Computed values

r2SCAN+rVV10 predicts that the reaction MoOCl4 → MoCl4* + O* on Si0.5Ge0.5(100)-(2×1) with the dangling bond of each dimer atom saturated by one H (slab cell with a surface area of 1.22 nm²) (remark: one random arrangement of the alloy; other bonds change too) has a O-Si distance at the transition state (a bond that the reaction forms) of 1.77 Å, a Si-Ge distance at the transition state (a bond that the reaction breaks) of 2.81 Å, a lower bound on the transition state's imaginary frequency of 135 cm-1 and a zero-point correction to the transition-state energy (relative to the separated reactants) of -0.02 eV. r2SCAN+rVV10 predicts that the reaction Ru(dmbd)(CO)3 → RuC9H10O3* (in which the surface's Si-N bond parts; Ru(dmbd)(CO)3 = tricarbonyl(2,3-dimethylbutadiene)ruthenium) on amorphous Si3N4 slab terminated by F (4.3 per nm²) and NH (4.3 per nm²) (slab cell with a surface area of 1.16 nm²) (remark: one patch of a glass that a learned potential made; the slab has a lower form) has a O-Si distance at the transition state (a bond that the reaction forms) of 1.93 Å, a C-N distance at the transition state (a bond that the reaction forms) of 1.75 Å, a Si-N distance at the transition state (a bond that the reaction breaks) of 1.86 Å and a lower bound on the transition state's imaginary frequency of 278 cm-1.